rev-vdW-DF2 gives an ordered monolayer of the sulfonic acid C18H38O3S (R-SO3H → RSO3* + ½ H2, R = octadecyl) on clean Ru(0001) (3.97 molecules per nm², 1 per cell) (remark: not checked against measurements) a SAM formation energy per molecule vs the unfunctionalized surface and gas-phase precursor (negative if exothermic) of -3.25 eV, a reaction energy per unit area relative to the uncoated surface and gas-phase molecules (negative = favorable) of -12.9 eV/nm² and a substrate workfunction (WF) before SAM deposition of 5.37 eV.